optB88-vdW//r2SCAN+rVV10 predicts that H2 adsorbed on amorphous HfO2 with 6.7 OH per nm², carrying the product of Ru(tmm)(CO)3 → Ru(tmm)(CO)2* + CO (lateral cell area: 1.19 nm²) (remark: not checked against measurements; one patch of a glass that a learned potential made) has a molecular adsorption energy (negative if bound) of -0.16 eV.
r²SCAN gives an O atom (bonded to 2 In and 1 Zn at 1.94 to 2.07 Å) in reduced-density amorphous InGaZnO$_4$ (ρ = 4.75 g cm⁻³) (quenched structure 5, no defects) (remark: such values missed their lab check; a learned potential made the glass; the sign means little, as η is near 1) a quadrupole coupling C_Q of ¹⁷O of 5.61 MHz and a field-gradient asymmetry η of 0.98.
optB88-vdW//r2SCAN+rVV10 gives the reaction FC6H4NH2 → C6H5FN* + H* (by N-H scission) on amorphous Al$_2$O$_3$ with 7.2 OH/nm² (lateral cell area: 1.11 nm²) (remark: r2SCAN+rVV10 missed its lab check on barriers; one patch of a glass that a learned potential made; the slab has a lower form) an activation barrier (from the adsorbed state) of 1.18 eV and a transition-state energy (relative to the separated reactants) of -0.33 eV.
transition-state theory on optB88-vdW//r2SCAN+rVV10 predicts that MoCl5 adsorbed on bare Mo(110) slab (lateral cell area: 1.12 nm²) (remark: not checked against measurements; a lower, reacted state exists; its electronic state is in doubt) has a Arrhenius activation energy of molecular desorption (250 °C) of 6.13 eV, a log10 of the rate constant of molecular desorption in s⁻¹ (150 °C) of -55.3, a log10 of the rate constant of molecular desorption in s⁻¹ (250 °C) of -41.3, a log10 of the rate constant of molecular desorption in s⁻¹ (350 °C) of -31.8 and a log10 of the rate constant of molecular desorption in s⁻¹ (450 °C) of -25.0.
RPBE//rev-vdW-DF2 predicts that the conversion of adsorbed CH₂CNC and adsorbed oxygen into adsorbed CHCNC and adsorbed OH on Ru(101̄5) (remark: not checked against measurements) has a reaction energy (each species adsorbed separately) of 0.59 eV.
scalar-relativistic r2SCAN gives an isolated Br⁰–Te⁰ atom pair (lowest-energy electronic solution found, vs. two non-interacting atoms) (remark: not checked against measurements) an interaction energy (2.2 Å apart) of -1.841 eV and an interaction energy (2.4 Å apart) of -2.510 eV.
DD-PBE0 gives substitutional N on the O site in amorphous Ga-Zn-O (Ga:Zn = 1:1) (O site originally coordinated by two Ga at 1.84 and 1.89 Å and one Zn at 1.91 Å) (remark: a learned potential made the glass; not checked against measurements, and a related check on crystals missed; a single hole may be bound too weakly; one site in one model) a transition level below conduction band (+1/0) of 2.12 eV, a transition level below conduction band (0/-1) of 1.63 eV, a transition level above valence band (+1/0) of 2.32 eV and a transition level above valence band (0/-1) of 2.81 eV.
BEEF-vdW on rev-vdW-DF2 geometries gives an ordered monolayer of the carboxylic acid C9H18O2 (R-COOH → RCOO* + H*, R = octyl, H* on a surface anion) on clean anatase TiO$_2$(101) surface (grafting density 3.45 molecules/nm², 2 per simulation cell) (remark: this kind of calculation missed its lab check; such changes were mostly too negative; protons moved, so the layer isn't quite the equation's product) a change in work function on coating (the step in the vacuum level, with no band bending) of -1.44 eV.
LAK on r2SCAN geometries predicts that an In atom (with a share of the trapped electrons; neighbours O at 2.14, 2.18, 2.32, 2.33 and 2.36 Å; nearest metal Ga at 2.64 Å; 5.54 Å from the defect) at an O vacancy holding one H (charge -1; as H on metal; the missing O was bonded to 2 In and 1 Ga; nearest metals In at 1.8 Å, In at 2.2 Å, Ga at 2.9 Å, Ga at 3.2 Å and Ga at 3.2 Å) in amorphous indium gallium oxide with an atomic In:Ga ratio of 2:1 (remark: such values missed their lab check, which had only other elements; a learned potential made the glass; it may ionize in a larger cell; metals trap two of the electrons, and in HSE06 such forms are almost never as stable as charge +1) has a quadrupole coupling C_Q of ¹¹⁵In of -331 MHz and a field-gradient asymmetry η of 0.33.
rev-vdW-DF2 predicts that SiH/Ir(111) (simulation cell of 1.03 nm² in the surface plane) has a work function (12.6 per nm²) of 4.04 eV, a mean Bader charge per adsorbate (12.6 per nm²) of 0.86 e, a work function (15.5 per nm²) of 4.16 eV and a mean Bader charge per adsorbate (15.5 per nm²) of 0.70 e.
PBEsol predicts that a 2-atom Pd cluster on bare TiN(111), ending in Ti (lowest flat-lying form) (remark: includes a change of the slab's own moment; the slab's magnetism may be an artefact) has a shortest Pd-Pd distance within the cluster of 2.88 Å, a shortest distance to a surface Ti atom of 2.51 Å, a net Bader charge on the cluster of -1.78 e, a net Hirshfeld spin moment on the cluster of 0.0 μB and an adhesion energy against the free cluster frozen in this shape (positive if bound) of 9.17 eV.
r2SCAN-D4//ωB97X-D3(BJ) gives the gas-phase dissociation AlH(nPr) → Al(nPr) + H (remark: not checked against measurements) a bond dissociation energy at 0 K of 2.26 eV.
rev-vdW-DF2 predicts that the band of the Si-H stretch of SiH bonded to three Si (one mode per cell) at the reacting site before the step SiH2Cl* → SiH* + HCl(g) (at two bonded surface atoms (Ge-SiH2Cl and Ge-H)) on Si(110) covered with hydrogen except at the reacting site (lateral cell size 1.3 nm²) has a harmonic wavenumber of 2058 cm-1.
r2SCAN+SOC predicts that the lanthanum zinc germanide La$_2$Zn$_3$Ge$_6$ (space group Cmcm) (r2SCAN-relaxed structure, c < a < b) has a ballistic conductance per area (across the (111) plane) of 0.210 ×10¹⁵ S/m².
r2SCAN+rVV10 predicts that a short-circuited VN(111)/Al$_{0.67}$Sc$_{0.33}$N(0001)/VN(111) capacitor with a wurtzite film and V-terminated electrodes (thickness = 8 cation planes, lower-concentration cation in ordered zigzag chains, misfit strain applied to the rock-salt VN electrodes, abrupt interfaces and a single domain assumed) (remark: not checked against measurements) has a lower principal strain of the electrode to fit the film (positive if tensile) of -2.7 % and a higher principal strain of the electrode to fit the film (positive if tensile) of -2.3 %.
r²SCAN predicts that an In atom (bonded to 5 O; 3.40 Å from the defect) at interstitial H (charge -1; as H on metal; nearest metals In at 1.7 Å, In at 2.1 Å, Zn at 2.5 Å, In at 3.2 Å and In at 3.4 Å) in amorphous In-Ga-Zn oxide (In:Ga:Zn = 2:1:1) (remark: such values missed their lab check, which had only other elements; a learned potential made the glass; usually not the lowest form at this charge; includes a lasting rearrangement of the glass) has a quadrupole coupling C_Q of ¹¹⁵In of 121 MHz and a field-gradient asymmetry η of 0.22.